{"compound": "intermetallic Ti2Zn3", "space_group": "I4/mmm, #139", "method": "r2SCAN meta-GGA", "remark": "metallic, and in good metals electrons carry most of the heat", "B/G": 1.65, "longitudinal elastic wave velocity (vl) [km/s]": 5.63, "vt [km/s]": 3.26, "mean sound velocity vm [km/s]": 3.62, "Debye characteristic temperature [K]": 436, "minimum phonon thermal conductivity [W/m·K]": 1.1}